Computed values

We ran DFT-r2SCAN on an additional C atom in a-Ta50C25N25 (in one cell, at the highest saddle of the easiest endless path, with nearby atoms N 1.92, Ta 2.10, Ta 2.16, Ta 2.18, Ta 2.33 Å away) (remark: a learned potential made the glass) and found that its imaginary wavenumber of C with the host held fixed, lowest of its three modes is 372 1/cm, its partial-Hessian vibrational frequency (only the C atom displaced, middle of three modes) is 512 1/cm and its frequency of the highest of three localized C vibrations with the host held fixed is 724 1/cm.